{"formula": "Ni", "sg": "Fm-3m", "case": "adsorbed atomic O on the (111) surface, unreconstructed, with the A step (close-packed, with a square microfacet), on the vicinal (557) surface with terraces 12.0 Å wide, one O per 7.3 Å of step, with O in the terrace's middle, in an fcc hollow, bonded to 3 Ni of the terrace", "xc": "r2SCAN+rVV10 on rescaled PBEsol geometries", "local magnetic moment on O [μ_B]": 0.2}